With HSE06 hybrid DFT, we obtain for Mg2ZnCu3 (R-3m) a density of states within about 0.2 eV of the Fermi level of 0.338 states/eV per atom.
With r2SCAN+rVV10, we obtain for Pb2MnO3 (Immm) (remark: not the ground state) a density of states within about 0.2 eV of the Fermi level of 0.158 states/eV per atom, a spin polarisation near the Fermi level of 18.23 % and a largest spin moment on one atom of 3.227 μB.